First-principles data

Within DFT (r2SCAN), the H-vacancy pair (Hᵢ–V(B)) in c-BN (charge -2, atom: N with 1 H at 1.05 Å and 3 B at 1.54 Å, 1.1 Å from the defect) is found to have a QTAIM atomic charge of N in the ground state of -2.05 e and a Bader charge difference Δq of N (defective minus pristine crystal) of 0.14 e.

The N-Mg pair (N(O)–Mg(Hf)) in ZrHfO₄ (Pc) (polar orthorhombic phase, Hf and Zr in alternate (001) planes, charge -1, on the O site with 2 Hf at 2.04 to 2.14 Å and 1 Zr at 2.17 Å, atom: N with 1 O at 1.52 Å, 1 Hf at 2.11 Å, 2 Zr at 2.19 to 2.69 Å and 1 Mg at 2.27 Å, part of the defect) was studied in DFT (r2SCAN), where its QTAIM atomic charge of N in the ground state equals -1.01 e.

An N atom (bonded to 2 C and Si, and to Si of the surface) of intact adsorbed SiH3(NMe2) on p(2×2) asymmetric-dimer reconstruction of clean Si(100) (surface concentration Γ = 0.85 nm⁻²) was studied in r2SCAN on r2SCAN+rVV10 geometries (remark: at best metastable, as a reacted form is lower), where its atoms-in-molecules (AIM) charge on N in the ground state equals -1.61 e, its Bader charge of N with the core hole (hole charge included) equals -1.41 e and its Bader electrons gained by the adsorbate upon core-hole creation (overestimates the charge transfer) equals 0.30.

A surface N atom (bonded to Si, and to Mo of the adsorbate; accepting an H bond from N; level with the adsorbate-free surface's top heavy atom) beside the adsorbed product of the step N-MoCl4* + N2H4 → N-MoCl3(NHNH2)* + HCl (earlier: MoCl5 binds at N-H and loses Cl as HCl) on (0001) face of beta-Si₃N₄ bearing 6.0 NH₂ and 6.0 NH species per square nanometre (surface concentration Γ = 0.67 nm⁻²) was studied in r2SCAN on r2SCAN+rVV10 geometries (remark: the product may have lower forms), where its atoms-in-molecules (AIM) charge on N in the ground state equals -1.50 e and its Bader charge of N with the core hole (hole charge included) equals -1.28 e.

The vacancy-vacancy pair (V(N)–V(Ga)) in hexagonal GaN (charge -2, atom: N with 3 Ga at 1.85 to 1.86 Å, 2.1 Å from the defect) was studied in DFT (r2SCAN) (remark: the vacancy's electrons may be shared out unevenly), where its QTAIM atomic charge of N in the ground state equals -1.58 e and its Bader charge difference Δq of N (defective minus pristine crystal) equals 0.03 e.

An N atom (bonded to 2 C and Si; one of 2 alike) of intact adsorbed SiH(NMe2)3 on bare Pnma-NiSi(010) (shortest cell edge along b) (surface concentration Γ = 0.89 nm⁻²) was studied in r2SCAN on r2SCAN+rVV10 geometries (remark: the thin slab distorts; the surface is metastable, as it has a lower form; at best metastable, as a reacted form is lower), where its atoms-in-molecules (AIM) charge on N in the ground state equals -1.56 e and its range (max − min) of N 1s shifts over like atoms in the initial-state approximation equals 0.15 eV.

Within r2SCAN on r2SCAN+rVV10 geometries, an N atom (bonded to H and 2 C) of intact adsorbed imidazole on bare Cu(111) (coverage 1.14 per nm²) (remark: the hole is probably overscreened in this small cell; a charge-transfer final state, so the main line may lie higher) is found to have a Bader charge of N with the core hole (hole charge included) of -1.24 e and a Bader electrons gained by the adsorbate upon core-hole creation (overestimates the charge transfer) of 0.73.

Within r2SCAN on r2SCAN+rVV10 geometries, an N atom (bonded to 2 C and Hf, and to Al of the surface) of intact adsorbed HfCp(NMe2)3 on bare NiAl (110) substrate (surface concentration Γ = 1.08 nm⁻²) (remark: the hole is probably overscreened in this small cell) is found to have a Bader charge of N with the core hole (hole charge included) of -1.28 e and a Bader electrons gained by the adsorbate upon core-hole creation (overestimates the charge transfer) of 0.37.